DFT results

With DFT (PBEsol), we obtain for orthorhombic TiMoSi4 in Amm2 (+2.4% biaxial strain in the (100) plane, other dimensions held) a density of states within about 0.2 eV of the Fermi energy of 0.628 states/eV per atom and a mean in-plane stress σ_∥ (positive = tensile) of 6.673 GPa.
Calculations on tetragonal Fe2Pt3Co3 in P4mm (+2.4% biaxial strain in the (001) plane, other dimensions held) with MACE-MPA-0 (machine-learned potential) yield an energy relative to the unstrained structure of 21.17 meV atom⁻¹ and a mean in-plane stress σ_∥ (positive = tensile) of 10.03 GPa.
Calculations on K2NaGaAs2 in Ibam (-1% biaxial strain in the (001) plane) with SCAN (remark: doubtful) yield a hole conductivity effective mass (directional harmonic mean) of 0.467 m0.
Calculations on orthorhombic Sc3RuC4 in Immm with MACE-MPA-0 (machine-learned potential) yield a formation energy per atom of -0.55 eV per atom.